Calculated properties

RPBE on r2SCAN+rVV10 geometries gives one Al atom on free-standing monolayer InSe with one Se vacancy in the upper face (remark: the same calculation in r2SCAN+rVV10 missed its lab check) an energy at the top of the pass-through barrier, relative to the atom far from the sheet of -0.67 eV and a relative energy of the pass-through transition state (zero: adatom on pristine sheet) of 0.24 eV.